| crystal | system | method | remark | nuclear quadrupole coupling constant C_Q of ⁷¹Ga [MHz] | η (EFG) |
|---|---|---|---|---|---|
| amorphous InGaZnO4 | Ga atom (bonded to 4 O; 3.60 Å from the defect) at an O vacancy holding one H (charge +1; as H on metal; the missing O was bonded to 2 In and 1 Zn; nearest metals In at 2.0 Å, In at 2.2 Å, Zn at 2.6 Å, Ga at 3.4 Å and Ga at 3.6 Å) | r²SCAN | such values missed their lab check; a learned potential made the glass; includes a lasting rearrangement of the glass; the sign means little, as η is near 1 | -14.9 | 0.97 |